{"formula": "Ni3CuS8", "sg": "R-3", "case": "neutral S vacancy (next to 1 Cu, 2 Ni and 1 S), 24-atom cell", "xc": "HSE", "remark": "doubtful", "net spin moment of the cell [μB]": 0.000, "largest spin moment on one atom [μB]": 1.358}
{"formula": "SnMg6O8", "sg": "Fm-3m, No. 225", "case": "Au-on-Mg substitution (Au_Mg), site fraction 1/24", "xc": "mBEEF", "net spin moment of the cell [μB]": 0.999, "largest spin moment on one atom [μB]": 0.510}
{"formula": "GaZn2AgSe4", "sg": "Pm, No. 6", "case": "Co-on-Ga substitution (Co_Ga), site fraction 1/4", "xc": "r²SCAN", "remark": "doubtful: the moment doesn't fit the electron count, so bands are partly filled on this k-mesh", "net spin moment of the cell [μB]": 2.222, "largest spin moment on one atom [μB]": 2.362}
{"formula": "MnAg2F6", "sg": "C2/m, No. 12", "case": "Hg-on-Ag substitution (Hg_Ag), site fraction 1/6", "xc": "GGA-PBEsol", "net spin moment of the cell [μB]": 10, "largest spin moment on one atom [μB]": 3.236}
{"formula": "In7P2As4Sb", "sg": "R3m", "case": "neutral In vacancy (site 1 of 7), 42-atom cell", "xc": "r2SCAN+D4", "remark": "doubtful: the moment doesn't fit the electron count, so bands are partly filled on this k-mesh", "net spin moment of the cell [μB]": 1.802, "largest spin moment on one atom [μB]": 0.373}
{"formula": "B1 chromium(III) nitride", "case": "Na-on-Cr substitution (Na_Cr), site fraction 1/16", "xc": "r²SCAN", "remark": "not the ground state; doubtful", "net spin moment of the cell [μB]": 42.48}
{"formula": "Ni7Mo", "sg": "Fm-3m, No. 225", "case": "Pb-on-Mo substitution (Pb_Mo), site fraction 1/4", "xc": "r²SCAN", "remark": "doubtful: two programs disagree under PBEsol", "net spin moment of the cell [μB]": 9.448}
{"formula": "Ca6S5", "sg": "C2/m", "case": "Sb substituting for S (site 3 of 3), 1 in 15", "xc": "DFT-LDA", "net spin moment of the cell [μB]": 0.996, "largest spin moment on one atom [μB]": 0.136}
{"formula": "Sr3SSe2", "sg": "Immm, No. 71", "case": "neutral Se-site vacancy (V_Se), cell size N_atoms = 30", "xc": "TASK", "net spin moment of the cell [μB]": 0.014, "largest spin moment on one atom [μB]": 0.001}
{"formula": "Fe2SrOSe2", "sg": "Pmmn, No. 59", "case": "S-on-Se substitution (S_Se), site fraction 1/8", "xc": "r²SCAN", "remark": "not the ground state", "net spin moment of the cell [μB]": 32, "largest spin moment on one atom [μB]": 3.366}
{"formula": "inverse trirutile WCr2O6", "sg": "P42/mnm, No. 136", "case": "neutral W on the Cr site (W_Cr), cell size N_atoms = 36", "xc": "r²SCAN", "remark": "not the ground state; doubtful: the moment doesn't fit the electron count, so bands are partly filled on this k-mesh", "net spin moment of the cell [μB]": 20.28, "largest spin moment on one atom [μB]": 2.578}
{"formula": "SnAl4O7", "sg": "Pmn21", "case": "P substituting for O (site 4 of 4), 1 in 28", "xc": "GGA-PBEsol", "net spin moment of the cell [μB]": 1, "largest spin moment on one atom [μB]": 0.372}
{"formula": "NiRh3", "sg": "Pm-3m, No. 221", "case": "Ag-on-Ni substitution (Ag_Ni), site fraction 1/8", "xc": "GGA-PBEsol", "remark": "doubtful", "net spin moment of the cell [μB]": 14.49}
{"formula": "CuLa3SiS7", "sg": "P63, No. 173", "case": "Bi-on-S substitution (Bi_S) (site 2 of 3), site fraction 1/14", "xc": "GGA-PBEsol", "remark": "doubtful", "net spin moment of the cell [μB]": 0.497, "largest spin moment on one atom [μB]": 0.095}
{"formula": "Zn7MgO8", "sg": "Cm, No. 8", "case": "neutral Zn-site vacancy (V_Zn) (site 6 of 7), cell size N_atoms = 32", "xc": "PBEsol+D3", "net spin moment of the cell [μB]": 1.925, "largest spin moment on one atom [μB]": 0.393}
{"formula": "pyrite-type MgSe2", "case": "Br-on-Se substitution (Br_Se), site fraction 1/16", "xc": "rSCAN", "net spin moment of the cell [μB]": 1, "largest spin moment on one atom [μB]": 0.454}
{"formula": "MgCd2HgS4", "sg": "I-42m", "case": "P substituting for S, 1 in 16", "xc": "r²SCAN", "remark": "doubtful", "net spin moment of the cell [μB]": 0.333, "largest spin moment on one atom [μB]": 0.108}
{"formula": "wurtz-stannite Cu2MgSiS4", "case": "Re-on-Si substitution (Re_Si), site fraction 1/4", "xc": "GGA-PBEsol", "net spin moment of the cell [μB]": 1, "largest spin moment on one atom [μB]": 0.445}
{"formula": "HfZn2O4", "sg": "Imma, No. 74", "case": "neutral Hf-site vacancy (V_Hf), cell size N_atoms = 28", "xc": "GGA-PBEsol", "net spin moment of the cell [μB]": 3.993, "largest spin moment on one atom [μB]": 0.457}
{"formula": "PtZr2HfSe8", "sg": "P2/m, No. 10", "case": "As-on-Se substitution (As_Se) (next to 2 Pt and 1 Zr), site fraction 1/16", "xc": "r²SCAN", "net spin moment of the cell [μB]": 0.926, "largest spin moment on one atom [μB]": 0.245}
{"formula": "AlVO4", "sg": "P2/c", "case": "neutral Li interstitial, 24-atom cell", "xc": "TASK", "net spin moment of the cell [μB]": 1, "largest spin moment on one atom [μB]": 0.915}
{"formula": "AlInYN3", "sg": "P21, No. 4", "case": "neutral Al-site vacancy (V_Al), cell size N_atoms = 36", "xc": "r²SCAN", "net spin moment of the cell [μB]": 3, "largest spin moment on one atom [μB]": 0.688}
{"formula": "Ti3SiO8", "sg": "Pm, No. 6", "case": "Bi-on-Ti substitution (Bi_Ti) (site 3 of 3), site fraction 1/6", "xc": "r²SCAN", "net spin moment of the cell [μB]": 1, "largest spin moment on one atom [μB]": 0.172}
{"formula": "Zn4P6N12O", "sg": "I-43m, No. 217", "case": "Sb-on-Zn substitution (Sb_Zn), site fraction 1/8", "xc": "DFT-LDA", "net spin moment of the cell [μB]": 0.998, "largest spin moment on one atom [μB]": 0.268}